[vdW-DF-cx] TaNbC2 [R-3m], N substituting for C (next to 6 Ta), 25% N: density of states within about 0.4 eV of the Fermi level = 0.335 states/eV per atom
[DFT-LDA] inverse Heusler Mn2CoGe: density of states within about 0.4 eV of the Fermi level = 0.866 states/eV per atom, spin polarisation near the Fermi level = 50.01 %, largest spin moment on one atom = 2.407 μB